Simulation summary

crystal & space group & case & method & remark & E_f [eV] \\
\hline
Nb2ZrC3 & Immm, #71 & neutral vacant C site (site 1 of 2), 30-atom supercell, referenced to the pure elements & SCAN+rVV10 & doubtful: it includes the strain energy of another functional's geometry & 0.28 \\
Ga4Au3MgSr2 & P-4m2, #115 & neutral interstitial Mg, 30-atom supercell, referenced to the pure elements & DFT (PBEsol) & - & 1.75 \\
VWS2Se2 & P1, #1 & neutral vacant Se site (site 2 of 4), 24-atom supercell, referenced to the pure elements & r2SCAN-L & doubtful: it includes the strain energy of another functional's geometry & 2.42 \\
NbHf4N4 & I4/m, #87 & neutral interstitial N, 36-atom supercell, referenced to the pure elements & DFT (PBEsol) & - & -2.49 \\
Pb4GeTe5 & C2/m, #12 & neutral vacant Te site (site 2 of 3), 30-atom supercell, referenced to the pure elements & TM & doubtful: it includes the strain energy of another functional's geometry & 2.24 \\
Pt8Te & I4/mmm, #139 & neutral vacant Pt site (next to 10 Pt and 2 Te), 27-atom host supercell, Pt-rich regime & DFT (r2SCAN) & - & -0.08 \\
Bi2Zr6Mg & P31m, #157 & neutral vacant Bi site, 27-atom supercell, referenced to the pure elements & TM & doubtful: it includes the strain energy of another functional's geometry & 3.99 \\
Sr5Ge2Sb & Fmmm, #69 & neutral Sb-on-Ge antisite, 32-atom supercell, referenced to the pure elements & PET-OMat-S (machine-learned potential) & - & -0.52 \\
ordered W0.8Mo0.2 & I4/m, #87 & neutral vacant W site, 25-atom host supercell, W-rich regime & DFT (r2SCAN) & doubtful & 3.56 \\
ZrAsS & C2/m, #12 & neutral N in an interstitial position, 30-atom supercell, referenced to the pure elements & PET-MAD-S 1.6 (machine-learned potential) & - & 0.95 \\
MoHf2SnS8 & C2/m, #12 & neutral Sn-on-Hf antisite, 24-atom supercell, referenced to the pure elements & PET-MAD-S 1.6 (machine-learned potential) & - & 3.91 \\
Ta2FeB2 & P4/mbm & neutral B vacancy, 30-atom cell, from the pure elements & hybrid DFT (HSE06) & doubtful: it includes the strain energy of another functional's geometry & 3.34 \\
Pt7HfCa2P3 & I-4m2, #119 & neutral P-on-Pt antisite (site 1 of 4), 26-atom supercell, referenced to the pure elements & PET-OMat-S (machine-learned potential) & - & 1.96 \\
Zn3PtSr2Ge4 & P-4m2, #115 & neutral vacant Ge site (site 1 of 3), 30-atom supercell, referenced to the pure elements & MACE-MPA-0 (machine-learned potential) & - & 0.54 \\
ordered In0.875Ga0.125P0.75As0.25 & Pm, #6 & neutral In-on-P antisite (site 4 of 6), 32-atom supercell, referenced to the pure elements & MACE-MPA-0 (machine-learned potential) & - & 1.68 \\
ordered Hf0.75Zr0.25S0.5Se1.5 & P1, #1 & neutral vacant Hf site (next to 2 S and 4 Se), 36-atom supercell, referenced to the pure elements & r2SCAN+D3(BJ) & - & 7.90 \\